Calculations on the reaction 1/2 F2(g) → F(surface) on initially clean Rh(100) after adsorption of 10.5 F atoms per nm² (1.15 nm² cell) with rev-vdW-DF2//r2SCAN+rVV10 (remark: r2SCAN+rVV10 missed its lab check) yield a ΔE$_{r}$ averaged over coverage from 0 to this value of -2.64 eV and an average ΔE of reaction over the coverage range from 7.0 per nm² to the present coverage of -2.32 eV.
Calculations on HCHO on the Ru(0001) surface at a 2,3-dimethyl-1,3-butadiene precoverage of 1.3 molecules nm⁻² (1.59 nm² cell, dmbd: 2,3-dimethylbutadiene) with r2SCAN+rVV10//rev-vdW-DF2 (remark: the same calculation in rev-vdW-DF2 missed its lab check on clean surfaces; the clean surface's cell may differ in width) yield an adsorption energy difference from the bare surface (positive if weaker) of -0.08 eV.
With HISS, we obtain for a V_O–F complex near the o-Hf$_{0.5}$Zr$_{0.5}$O$_{2}$(100)/a-SiO$_{2}$ interface (3.0 Å into the orthorhombic Hf0.5Zr0.5O2 from interface 1) (remark: one site in one model; a nearby site is lower; a lower state of another sort isn't counted; not checked against measurements) a binding energy (positive if bound) relative to a free F atom (Fermi level at the VBM of orthorhombic Hf0.5Zr0.5O2) of 2.30 eV and a binding energy (positive if bound) relative to a free F atom (Fermi level at mid-gap of orthorhombic Hf0.5Zr0.5O2) of 5.52 eV.
With rev-vdW-DF2, we obtain for the reaction Ni(iPr-amd)2* → Ni(iPr-amd)* + iPr-amd* on Ni/Si-terminated NiSi(010) (axes b < a < c) (iPr-amd: N,N'-diisopropylacetamidinate) a d$_{TS}$(Ni-N), breaking bond of 2.15 Å, a modulus of the imaginary harmonic frequency of the transition structure on a rigid slab of 44 1/cm, a q$_{Bader}$(ads) at the TS of -1.32 e and a ZPE difference between transition state and initial state of -0.02 eV.
Calculations on a Ga dangling bond (backed by three N) near the interface of SiO2 on GaN(1-100) (0.7 Å into the GaN from interface 2, total charge 0, reaction: Ga• + HF → Ga-F + H) with HSE06 (remark: one path at one site in one model; an end point may not be fully relaxed; not checked against measurements) yield an E$_{IS}$ relative to neutral DB + HF(g) of 0.07 eV, a final-state energy, E$_{FS}$, with the bare neutral dangling bond and HF in the gas phase as the energy zero of 0.97 eV and a reaction energy from isolated reactants to isolated products of 0.83 eV.
Calculations on a Ga atom (bonded to 5 O; 3.66 Å from the defect) at an O vacancy holding one H (charge -1; as H on metal; the missing O was bonded to 2 Ga and 1 Zn; nearest metals Zn at 1.8 Å, Ga at 1.8 Å, Ga at 2.4 Å, Ga at 3.0 Å and Ga at 3.2 Å) in amorphous Ga-Zn mixed oxide with a molar Ga-to-Zn ratio of 2:1 with r²SCAN (remark: not checked against measurements; a learned potential made the glass; it may ionize in a larger cell; metals trap two of the electrons; without the cell's charged background, about 0.2 eV higher per unit of positive charge; with the core hole its sign may differ) yield a Ga 1s XPS binding energy shift (initial-state approximation) referenced to the mean of all Ga sites in the defect-free film of -0.21 eV and an initial-state Ga 1s core-level binding energy shift relative to the same atom in the defect-free structure of -0.04 eV.
With GGA-PBEsol, we obtain for perovskite CaTiO$_{3}$:La,Li (1 La_Ca + 1 Li_Ca per 8 f.u.) (lowest arrangement found, stress-free, space group Pm, pseudocubic axes a ≤ b ≤ c) (remark: the same calculation in r2SCAN+rVV10 missed its lab check; the perovskite cell's tilts and polarity may come from its cation order; the cell is polar, so this may be a frozen ferroelectric's response) a soft-mode frequency along the a axis of 93 1/cm, a wavenumber of the soft transverse optical phonon polarised along b of 88 1/cm, a soft TO mode frequency for E ∥ c of 213 1/cm, a soft-mode dielectric strength normalised to the sum over all polar phonons (E ∥ a) of 0.32, a fractional soft-mode contribution to ε$_{ion}$ along b of 0.14 and a relative weight of the soft mode in the phonon part of the permittivity (E ∥ c) of 0.13.
With GGA-PBEsol, we obtain for zirconium replacing aluminum (Zr$_\text{Al}$) in zinc-blende aluminum antimonide (charge +1) an interatomic separation r(Zr-Sb) for the 4 Sb atoms closest to Zr of 2.79 Å and a stretching force constant between zirconium and each of its 4 nearest antimony atoms of 6.7 eV/Å².